MnCrIr6Si8 (R3) / DFT (r2SCAN) (remark: doubtful: it includes the strain energy of another functional's geometry) / mixing enthalpy with respect to R3 CrIr$_{3}$Si$_{4}$ and R3 MnIr$_{3}$Si$_{4}$ 0.616 meV per atom